First-principles data

Crystal, Space group, Method, Remark, Magnetic moment per atom [μ_B/atom]
Co2Cu2Al, "I4/mmm, #139", HSE, "doubtful: the run may have ended in a false, metastable or unconverged electronic or spin state", 0.6